First-principles data

formula & space group & case & theory & remark & result & expt. \\
\hline
hcp Cu & P63/mmc & (0001) surface, 4.1 Å film & DFT (PBE) & - & calculated band-gap energy 0.00 eV & bulk Cu (Fm-3m): band gap 0 eV (a metal, no gap) \\
zinc-blende SiGe & F-43m & - & DFT (r2SCAN) & - & mass density 3.895 g/cm³; average nearest-neighbor distance 2.407 Å; mean interatomic distance between silicon and its 4 nearest neighbouring atoms 2.407 Å; mean interatomic distance between germanium and its 4 nearest neighbouring atoms 2.407 Å & - \\
CoFe & P$\bar{6}$m2 & (11$\bar{2}$0) surface, 8.6 Å thin film & DFT (r2SCAN) & doubtful & work function 4.48 eV & - \\
Pt$_3$Ni$_5$Ge$_2$Si$_2$ & P3m1 & Zn-on-Pt substitution (next to 3 Ge, 3 Ni, 3 Pt and 1 Si), 11.1% Zn-doped & rSCAN & - & electronic DOS in a window of about ±0.4 eV centered on the Fermi energy 0.332 states/eV per atom & - \\